Simulation summary

trigonal H2Ca2O3 (P-3m1, No. 164); HSE06+BSE; lowest direct exciton binding energy: 0.714 eV; first bright exciton energy E_X: 4.783 eV; n_BSE(589 nm): 1.758
orthorhombic Ag2Al (Pmmn, No. 59), biaxially strained by -0.5% in the (001) plane; PET-OMat-S (machine-learned potential); atomic volume: 17.1 Å3/atom
orthorhombic Nb3B4 (Immm, No. 71), (100) in-plane biaxial strain of +2%, no out-of-plane cell relaxation; HSE06 hybrid DFT; DOS near E_F (about ±0.2 eV): 0.270 states/eV per atom; strain energy per atom: 17.97 meV/atom; mean biaxial stress (tension positive): 13.22 GPa
monoclinic Ru7Pb3 (C2/m, No. 12); PET-OMAD-S (machine-learned potential); atomic volume: 16.1 Å3/atom
tetragonal Ca2CrO3Br (P4/nmm, No. 129); PBEsol+SOC (remark: not the ground state); electron effective mass m*: 0.64 m₀
monoclinic Na2SiS3 (C2/m, No. 12); SG4; formation energy: -0.95 eV per atom
trigonal TlLiIrCl6 (P312, No. 149); MACE-MPA-0 (machine-learned potential) (remark: doubtful: it relaxed to a cell whose proportions differ from the given one's by over 8%); K_0: 12 GPa
trigonal Ga2AlAs2Bi (P3m1, No. 156), in the unit cell of Ga2AlAs2Sb; r2SCAN meta-GGA; K_0: 69 GPa
tetragonal GdSc2ZnN (P4/mmm, No. 123); PBEsol+U+D3(BJ); magnetic moment: 1.50 μ_B/atom
hexagonal ordered W0.8Mo0.2N (P-6m2, No. 187), (11-20) in-plane biaxial strain of -1.5%, no out-of-plane cell relaxation; DFT (PBEsol); DOS near E_F (about ±0.2 eV): 0.499 states/eV per atom; strain energy per atom: 14.68 meV/atom; mean biaxial stress (tension positive): -15.80 GPa
orthorhombic ordered Cu2HgSn0.5Ge0.5Se4 (Amm2, No. 38); MACE-MPA-0 (machine-learned potential); modulus of rigidity (Hill average): 18.03 GPa; VRH Young's modulus: 48.44 GPa; Hill-averaged Poisson ratio: 0.343; longitudinal sound velocity v_l (polycrystalline): 3.494 km/s; v_t (polycrystal): 1.708 km/s; elastic-constant Debye temperature T_D: 195.8 K
Co21Ga2B6 (Fm-3m), at 4 GPa; MACE-MPA-0 (machine-learned potential); atomic volume: 9.7 Å3/atom
trigonal B4NP2As (P3m1, No. 156); SCAN; atomic volume: 10.7 Å3/atom
monoclinic ordered Mg0.8Zn0.2Se0.4Te0.6 (Cm, No. 8); r2SCAN meta-GGA; formation energy: -1.07 eV per atom
monoclinic ScGaO3 (C2/c, No. 15); r2SCAN meta-GGA; theoretical bandgap energy: 4.08 eV
Zr4CrCN4 (Imm2); DFT (PBEsol); formation energy: -1.48 eV per atom